Computed values

* low-cristobalite SiO2(101) (single-silanol coverage: 4.9 nm⁻²), band of the Si-O stretch of OH bonded to Si (one mode per cell) at the reacting site after the step O-SiMe3* + GaMe3 → O-GaMe2* + SiMe4 (earlier: SiMe3(NMe2) binds at O-H and loses NMe2 as HNMe2), computational cell 1.6 nm² in area: PBEsol (remark: the product may have lower forms) average length of the stretching bonds 1.639 Å